Calculated properties

We ran HISS on YRh2Ga2 (space group No. 129) and found that its calculated energy gap is 0.00 eV. When K2NaGaH6 (space group No. 225) is calculated with DFT (PBEsol), the Poisson's ratio νH in the Hill approximation is 0.194, the isotropic aggregate VP is 5.074 km/s, the transverse sound velocity vt of the polycrystalline aggregate is 3.127 km/s and the θD from the mean sound velocity is 438.1 K. When SrIr2O6 (space group P-31m) is calculated with DFT (PBEsol), the magnetization M is 0.19 μB/atom. When the (001) surface of BaScTe3 (space group C2/m) (8.1 Å film) is calculated with TASK, the calculated minimum direct energy gap is 0.942 eV.